the reaction RuO(C6H6)* → Ru(C6H6)* + O* on Ru(10-11) | harmonic transition-state theory on r2SCAN+rVV10//rev-vdW-DF2 (remark: the same calculation in rev-vdW-DF2 missed its lab check on barriers; an adsorbate's ring lies on the surface, and has nearly left its metal; close to its periodic image, so may depend on the cell's size) | log10 of the backward rate constant in site⁻¹ s⁻¹ at 300 °C and unit coverages: 6.9
the reaction Si3H8* → SiH3SiH2* + SiH3* on Si-terminated tetragonal WSi2(112) precovered with 14.5 Si per nm², 1.24 nm² cell | harmonic transition-state theory on r2SCAN+rVV10//rev-vdW-DF2 (remark: the same calculation in rev-vdW-DF2 missed its lab check on clean surfaces' barriers; an adsorbed state may be short-lived; the surface itself rearranges; the layer rearranges into a lower form than its reference; the search may have missed a lower arrangement of the layer) | log10 of the backward rate constant in site⁻¹ s⁻¹ at 300 °C and unit coverages: -10.4